First-principles data

2H-MoTe2 (space group P63/mmc) with Os replacing 4.17% of the Mo atoms (5.4×10²⁰ cm⁻³), layered bulk, q = 0 dopants in a periodic supercell, cell fixed at the host r2SCAN+rVV10 lattice, dopant site mm2, spin-orbit coupling not included
functional: HSE06 on r²SCAN+rVV10 geometries
remark: not checked against measurements
calculated center of gravity of the in-gap impurity band relative to the valence-band maximum: 0.30 eV
calculated energy of the in-gap impurity band bottom with respect to the valence band edge: 0.20 eV
calculated upper edge of the dopant-induced band in the gap with respect to the valence-band maximum: 0.38 eV
occupancy of the in-gap impurity band: 100 %
proportion of the impurity-induced gap states residing on osmium: 12 %
contribution from the neighbours of Os to the impurity band in the band gap: 8 %